Computed values

According to ωB97M-V//ωB97X-D3(BJ), gaseous Cu(hfac) (name: (hexafluoroacetylacetonato)copper) (remark: not checked against measurements; the double hybrid and the other functionals disagree) has a VIE of 9.32 eV and an adiabatic ionisation potential (AIP) of 8.91 eV.
According to r2SCAN-D4//ωB97X-D3(BJ), gaseous La(iPrCp) (name: (isopropylcyclopentadienyl)lanthanum) (remark: not checked against measurements; a ground state's spin is unsure; not a one-electron transition, so may not be a spectrum's first strong band) has a VIE of 4.83 eV.
According to r2SCAN-D4//ωB97X-D3(BJ), gaseous Ir(MeCp)(CO) (name: carbonyl(methylcyclopentadienyl)iridium) (remark: not checked against measurements; a ground state's spin is unsure) has a VIE of 7.08 eV, an adiabatic ionisation potential (AIP) of 6.87 eV, an electron affinity (vertical) of 1.19 eV and an adiabatic EA of 1.55 eV.
At the PBE0-D3(BJ)//ωB97X-D3(BJ) level, gaseous Hdmap (name: 1-dimethylamino-2-propanol) shows a VIE of 8.55 eV and an adiabatic ionisation potential (AIP) of 7.37 eV.
At the PBE0-D3(BJ)//ωB97X-D3(BJ) level, gaseous Pt(MeCp) (name: (methylcyclopentadienyl)platinum) (remark: not checked against measurements) shows a VIE of 7.12 eV, an electron affinity (vertical) of 1.18 eV and an adiabatic electron affinity (rearranged anion) of 1.36 eV.
At the ωB97M-V//ωB97X-D3(BJ) level, gaseous NbO2Cl (name: chlorodioxoniobium) (remark: not checked against measurements) shows a VIE of 11.16 eV, an adiabatic ionisation potential (AIP) of 10.73 eV, an electron affinity (vertical) of 2.25 eV, an adiabatic EA of 2.44 eV and a vertical photodetachment energy of the anion of 2.61 eV.
At the ωB97M-V//ωB97X-D3(BJ) level, gaseous ZrCl3(SMe) (name: trichloro(methanethiolato)zirconium) (remark: not checked against measurements) shows a VIE of 9.81 eV, an adiabatic ionisation potential (AIP) of 9.21 eV, an electron affinity (vertical) of 1.02 eV, an adiabatic EA of 1.58 eV and a vertical photodetachment energy of the anion of 2.01 eV.
At the ωB97M-V//ωB97X-D3(BJ) level, gaseous HfCl3(NHtBu) (name: (tert-butylamido)trichlorohafnium) (remark: not checked against measurements) shows a VIE of 9.34 eV, an adiabatic ionisation potential (AIP) of 8.78 eV, an electron affinity (vertical) of 0.08 eV, an adiabatic EA of 0.61 eV and a vertical photodetachment energy of the anion of 1.74 eV.
At the B2GP-PLYP-D3(BJ)//ωB97X-D3(BJ) level, gaseous Mo(PhEt)(CO) (name: carbonyl(ethylbenzene)molybdenum) (remark: not checked against measurements) shows a VIE of 6.58 eV, an adiabatic ionisation potential (AIP) of 6.42 eV, an adiabatic EA of 0.84 eV and a vertical photodetachment energy of the anion of 1.05 eV.
At the ωB97M-V//ωB97X-D3(BJ) level, gaseous ZrF4(PH3) (name: tetrafluoro(phosphine)zirconium) (remark: not checked against measurements) shows a VIE of 11.64 eV, an adiabatic ionisation energy (cation relaxes to weakly associated fragments) of 9.71 eV, an adiabatic EA of 0.28 eV and a vertical photodetachment energy of the anion of 1.22 eV.
At the PBE0-D3(BJ)//ωB97X-D3(BJ) level, gaseous GaMe(PH3) (name: methyl(phosphine)gallium) (remark: not checked against measurements) shows a VIE of 7.25 eV and an adiabatic ionisation potential (AIP) of 6.80 eV.
At the r2SCAN-D4//ωB97X-D3(BJ) level, gaseous MoCl3Br (name: bromotrichloromolybdenum) (remark: not checked against measurements) shows a VIE of 8.55 eV, an adiabatic ionisation potential (AIP) of 8.50 eV, an electron affinity (vertical) of 1.79 eV, an adiabatic EA of 2.55 eV and a vertical photodetachment energy of the anion of 3.18 eV.